DFT results

crystal	symmetry	system	theory	result
Ca4AgAuN2	Amm2	197Au Mössbauer spectrum	r2SCAN	quadrupolar splitting for Au -1.60 mm/s; electric field gradient (EFG) V_zz at gold nuclei -14.4 ×10²¹ V/m²; Au quadrupolar asymmetry parameter η_Q 0.55
Zr₃NiIrAuAl₃	P-6, #174	197Au Mössbauer spectrum	r2SCAN	quadrupolar splitting for Au 2.06 mm/s; electric field gradient (EFG) V_zz at gold nuclei 19.4 ×10²¹ V/m²; Au quadrupolar asymmetry parameter η_Q 0.00
intermetallic YAuZn	P6₃/mmc, #194	197Au Mössbauer spectrum	r2SCAN	quadrupolar splitting for Au 4.59 mm/s; electric field gradient (EFG) V_zz at gold nuclei 43.3 ×10²¹ V/m²; Au quadrupolar asymmetry parameter η_Q 0.00
Hf2Pd2Au2InAl	P-4m2	197Au Mössbauer spectrum	r2SCAN	quadrupolar splitting for Au 0.47 mm/s; electric field gradient (EFG) V_zz at gold nuclei 4.30 ×10²¹ V/m²; Au quadrupolar asymmetry parameter η_Q 0.50
C13H16AuCl3N2	P-1	197Au Mössbauer spectrum	r²SCAN+rVV10	quadrupolar splitting for Au -6.57 mm/s; electric field gradient (EFG) V_zz at gold nuclei -61.9 ×10²¹ V/m²; Au quadrupolar asymmetry parameter η_Q 0.03
Sr₂IrPt₃Si₄ (strontium iridium platinum silicide)	P-4m2, #115	193Ir Mössbauer spectrum	r2SCAN	quadrupolar splitting for Ir -0.91 mm/s; electric field gradient (EFG) V_zz at iridium nuclei -5.87 ×10²¹ V/m²; Ir quadrupolar asymmetry parameter η_Q 0.00
Pd2Cu9Au	P4/mmm	197Au Mössbauer spectrum	r2SCAN	quadrupolar splitting for Au -0.15 mm/s
intermetallic Pd₂PtAu	R3m, #160	197Au Mössbauer spectrum	r2SCAN	quadrupolar splitting for Au 0.24 mm/s; electric field gradient (EFG) V_zz at gold nuclei 2.22 ×10²¹ V/m²; Au quadrupolar asymmetry parameter η_Q 0.00
MgIrNbO₆ (magnesium iridium niobium oxide)	P4₂nm, #102	193Ir Mössbauer spectrum	r2SCAN	quadrupolar splitting for Ir 3.88 mm/s; electric field gradient (EFG) V_zz at iridium nuclei 25.0 ×10²¹ V/m²; Ir quadrupolar asymmetry parameter η_Q 0.22
NiIrSi2	Pmc21	193Ir Mössbauer spectrum	r2SCAN	quadrupolar splitting for Ir 2.86 mm/s; electric field gradient (EFG) V_zz at iridium nuclei 18.4 ×10²¹ V/m²; Ir quadrupolar asymmetry parameter η_Q 0.25
intermetallic Mg₅Au₂In₄	Pbam, #55	197Au Mössbauer spectrum	r2SCAN	quadrupolar splitting for Au -1.25 mm/s; electric field gradient (EFG) V_zz at gold nuclei -10.4 ×10²¹ V/m²; Au quadrupolar asymmetry parameter η_Q 0.94
PdAu2Ge4	P2/m	197Au Mössbauer spectrum	r2SCAN	quadrupolar splitting for Au 1.21 mm/s; electric field gradient (EFG) V_zz at gold nuclei 10.2 ×10²¹ V/m²; Au quadrupolar asymmetry parameter η_Q 0.88